With r2SCAN+rVV10, we obtain for K3Au4Zn5 (R3m) a formation energy of -0.14 eV per atom. Calculations on K2Ge(IO3)6 (P3) with DFT-r2SCAN yield an electronic permittivity of 3.13, a lowest optical vibration at Γ of 49 cm⁻¹, a highest vibration at Γ, with the longitudinal shift of 860 cm⁻¹ and a mean frequency of the polar vibrations of 109 cm⁻¹.